Calculated properties

Q: What does PET-OMat-S (machine-learned potential) give for CsPtGe3 in I4mm?
A: The ΔEf is -0.17 eV atom⁻¹.